With DFT-PBEsol, we obtain for Fr2CsI3Cl6 [C2/m] an ε∞ (isotropic average) of 3.587 and a long-wavelength index of refraction (isotropic average) of 1.894.